## dangling-bond center P2O≡In• near the interface between Al₂O₃ and an In-terminated InP(001) substrate, 0.5 Å into the InP from interface 1, the upper cation-terminated (001) face of InP against Al2O3, total charge -1, reaction: In-H + H in a bond of the channel → bare In + H2
HSE06 results
remark: one path at one site in one model; the bonds that change differ from those named; not checked against measurements
energy of the initial state relative to the neutral dangling bond alone, H2 in the gas and an electron at the conduction edge of InP: 0.56 eV
energy of the transition state relative to the neutral dangling bond alone, H2 in the gas and an electron at the conduction edge of InP: 1.51 eV
energy of the final state relative to the neutral dangling bond alone, H2 in the gas and an electron at the conduction edge of InP: 0.15 eV